Computed values

When the tetragonal Sc₄CON₂(101) surface (I4/mmm) (terminated by a half layer of ScO over ScN) is calculated with DFT-r2SCAN, the displacement of surface scandium atoms away from the middle of the slab is -0.12 Å and the displacement of surface oxygen atoms away from the middle of the slab is -0.06 Å.
When the ilmenite-type manganese metastannate(0001) surface (terminated by Mn over 3 O) is calculated with r2SCAN+U, the displacement of surface manganese atoms away from the middle of the slab is -0.47 Å.
We ran DFT-r2SCAN on the orthorhombic Au₂InSn(001) surface (Pmmn) (terminated by In over 2 Au) and found that its displacement of surface indium atoms away from the middle of the slab is -0.14 Å.
We ran DFT-r2SCAN on the tetragonal Rh₂FeSn(112) surface (I4/mmm) (terminated by Rh₂FeSn over Rh₂FeSn) and found that its displacement of surface iron atoms away from the middle of the slab is -0.08 Å, its displacement of surface rhodium atoms away from the middle of the slab is -0.15 Å and its displacement of surface tin atoms away from the middle of the slab is 0.23 Å.
When the monoclinic ordered GeTe₀.₂Se₀.₈(101) surface (C2/m) (terminated by Ge₅TeSe₄ over Ge₅TeSe₄) is calculated with DFT-r2SCAN, the displacement of surface selenium atoms away from the middle of the slab is -0.01 Å and the displacement of surface tellurium atoms away from the middle of the slab is 0.26 Å.
We ran DFT-r2SCAN on the (10-2) surface of CaP4 (P21/c) (ending in P over P and Ca) and found that its displacement of surface phosphorus atoms away from the middle of the slab is -0.03 Å.
When the A15 Mo₃Ga(110) surface (terminated by a half layer of Ga over Mo) is calculated with DFT-r2SCAN, the displacement of surface gallium atoms away from the middle of the slab is -0.10 Å.
We ran r2SCAN+U on the K2NiF4-type Sr₂CrO₄(001) surface (terminated by O over Sr) and found that its displacement of surface oxygen atoms away from the middle of the slab is -0.02 Å.
When the (131) surface of Sr5CaSe6 (C2/m) (ending in Sr5CaSe6 over Sr5CaSe6) is calculated with r2SCAN+rVV10, the displacement of surface selenium atoms away from the middle of the slab is 0.02 Å, the displacement of surface strontium atoms away from the middle of the slab is -0.05 Å and the displacement of surface calcium atoms away from the middle of the slab is -0.17 Å.
When the olivine-type Ca₂SnS₄(100) surface (terminated by Ca over 2 S) is calculated with r2SCAN+rVV10, the displacement of surface calcium atoms away from the middle of the slab is -1.30 Å.
When the perovskite strontium hafnium sulfide(001) surface (terminated by 2 S over S) is calculated with DFT-r2SCAN, the displacement of surface sulfur atoms away from the middle of the slab is -0.05 Å.
We ran DFT-r2SCAN on the (110) surface of fluorite-type PtAl2 (Fm-3m) (ending in half a plane of PtAl2 over PtAl2) and found that its displacement of surface platinum atoms away from the middle of the slab is -0.03 Å and its displacement of surface aluminum atoms away from the middle of the slab is -0.15 Å.
We ran DFT-r2SCAN on the tetragonal Sc₂Mg₂Ag(101) surface (I4/mmm) (terminated by a half layer of Ag over Mg) and found that its displacement of surface silver atoms away from the middle of the slab is -0.20 Å.
We ran r2SCAN+U on the (10-2) surface of BaMo2O2(P2O7)2 (P21/c) (ending in O (out of 3 O) over 2 O (out of 3 O) and P) and found that its displacement of surface oxygen atoms away from the middle of the slab is -0.09 Å.
We ran r2SCAN+U on the orthorhombic Cu₂NiO₃(001) surface (Pmmn) (terminated by Ni over O and 2 Cu) and found that its displacement of surface nickel atoms away from the middle of the slab is -0.24 Å.
When the trigonal arsenic selenide(101̄1) surface (P3̄m1) (terminated by As over 3 Se) is calculated with r2SCAN+rVV10, the displacement of surface arsenic atoms away from the middle of the slab is -0.18 Å.
When the (112) surface of Rb3Mn2Cl7 (I4/mmm) (ending in Rb over Cl and 2 Cl) is calculated with r2SCAN+U+rVV10, the displacement of surface rubidium atoms away from the middle of the slab is -0.51 Å.
When the pyrite platinum diphosphide(111) surface (terminated by 3 P over P) is calculated with DFT-r2SCAN, the displacement of surface phosphorus atoms away from the middle of the slab is -0.38 Å.
We ran r2SCAN+U on the double perovskite Ba₂CoWO₆(111) surface (terminated by a half layer of Co over BaO₃) and found that its displacement of surface cobalt atoms away from the middle of the slab is -0.58 Å.
When the (001) surface of Ti2GeSi (P21/m) (ending in Ge over Ti) is calculated with DFT-r2SCAN, the displacement of surface germanium atoms away from the middle of the slab is -0.01 Å.
When the monoclinic InGeS₃(100) surface (C2/m) (terminated by S over S and InGe) is calculated with r2SCAN+rVV10, the displacement of surface sulfur atoms away from the middle of the slab is 0.07 Å.
We ran DFT-r2SCAN on the orthorhombic La₂MgZnS₅(100) surface (Cmc2₁) (terminated by La₂MgZnS₅ over La₂MgZnS₅) and found that its displacement of surface lanthanum atoms away from the middle of the slab is -0.24 Å, its displacement of surface magnesium atoms away from the middle of the slab is -0.51 Å and its displacement of surface zinc atoms away from the middle of the slab is -0.29 Å.
When the tetragonal ZnGa₂SiAs₄(001) surface (I4̄2m) (terminated by a half layer of Ga over 2 As) is calculated with DFT-r2SCAN, the displacement of surface gallium atoms away from the middle of the slab is -1.18 Å.
When the orthorhombic SrMgGe(100) surface (Pnma) (terminated by Sr over Mg) is calculated with DFT-r2SCAN, the displacement of surface strontium atoms away from the middle of the slab is -0.20 Å.
We ran DFT-r2SCAN on the (10-12) surface of TmCuGe (P63/mmc) (ending in CuGe over 2 Tm) and found that its displacement of surface germanium atoms away from the middle of the slab is -0.24 Å and its displacement of surface copper atoms away from the middle of the slab is -0.67 Å.
When the trigonal ScAlTeO₆(101̄1) surface (P3̄1c) (terminated by a half layer of ScO₂ over Al) is calculated with DFT-r2SCAN, the displacement of surface scandium atoms away from the middle of the slab is -0.39 Å and the displacement of surface oxygen atoms away from the middle of the slab is 0.04 Å.
We ran DFT-r2SCAN on the monoclinic LaSiP₃(102) surface (P2₁/c) (terminated by La over P) and found that its displacement of surface lanthanum atoms away from the middle of the slab is -0.17 Å.
We ran DFT-r2SCAN on the orthorhombic manganese aluminum germanide(013) surface (Pnma) (terminated by MnAlGe over MnAlGe) and found that its displacement of surface aluminum atoms away from the middle of the slab is 0.13 Å and its displacement of surface manganese atoms away from the middle of the slab is -0.01 Å.
When the (102) surface of CuTaS3 (Pnma) (ending in S over S) is calculated with DFT-r2SCAN, the displacement of surface sulfur atoms away from the middle of the slab is 0.04 Å.
We ran r2SCAN+rVV10 on the monoclinic AuSbTe(010) surface (C2/c) (terminated by AuSb over Te) and found that its displacement of surface antimony atoms away from the middle of the slab is -0.15 Å and its displacement of surface gold atoms away from the middle of the slab is -0.46 Å.
We ran DFT-r2SCAN on the full-Heusler Fe₂VSi(100) surface (terminated by a half layer of Fe over VSi) and found that its displacement of surface iron atoms away from the middle of the slab is -0.05 Å.
We ran DFT-r2SCAN on the orthorhombic Pr₃NS₃(101) surface (Pnma) (terminated by a half layer of S over a half layer of S and Pr) and found that its displacement of surface sulfur atoms away from the middle of the slab is 0.04 Å.